- the reaction Ru(CH2CHCHCH2)(PhEt)* → Ru(PhEt)* + CH2CHCHCH2* on Ru(0001), PhEt: ethylbenzene: r2SCAN+rVV10//rev-vdW-DF2 (remark: this method puts whole depositions too far uphill) reaction energy (each species adsorbed separately) -0.90 eV
- the reaction CH3C(CH)O* + O* → CH3C(C)O* + OH* on Co(0001): r2SCAN+rVV10//rev-vdW-DF2 (remark: not checked against measurements) reaction energy (each species adsorbed separately) 0.76 eV
- the reaction N2H4* → NH2NH* + H* on Mo(110) precovered with 6.2 Br per nm², 1.12 nm² cell: r2SCAN+rVV10//rev-vdW-DF2 (remark: not checked against measurements) reaction energy (each species adsorbed separately) -1.09 eV
- non-crystalline TiO2 with 4.1 surface OH groups per square nanometer, reaction O-[C6H11]* + HfCl4 → O-HfCl3* + [C6H11]Cl at a full inhibitor layer of 3-hexyne (bound by hexyne + H* → C6H11*; 2.7 per nm²), less one molecule per cell,, 1.46 nm² cell: optB88-vdW//r2SCAN+rVV10 (remark: not checked against measurements; one patch of a glass that a learned potential made; the separated products may be too high) reaction energy (from the separated reactants to the separated products) -0.04 eV
- Si(100)-(2×1), with one Br on each dimer atom, etch step (*Si)2(*SiBr)SiBr → the surface without it + SiBr2(g) (SiBr2 leaving, with its neighbour's Br), 1.18 nm² cell: r2SCAN+rVV10 (remark: not checked against measurements) reaction energy (to the separated products, at the best site found) 5.60 eV
- elementary step Ta(NH2)I4* → Ta(NH2)I3* + I* on the N-terminated (10-11) surface of ε-phase TaN: r2SCAN+rVV10//rev-vdW-DF2 (remark: this method puts whole depositions too far uphill) reaction energy (each species adsorbed separately) -1.36 eV
- adsorbed MoF5 + adsorbed Si → adsorbed MoF4 + adsorbed SiF on Si-terminated tetragonal MoSi2(112): rev-vdW-DF2 (remark: this method puts whole depositions too far uphill; the surface itself rearranges) reaction energy (each species adsorbed separately) -0.33 eV
- CH3C(C)CH* → CH3CC* + CH* on W(110): optB88-vdW//rev-vdW-DF2 (remark: not checked against measurements) reaction energy (each species adsorbed separately) -1.21 eV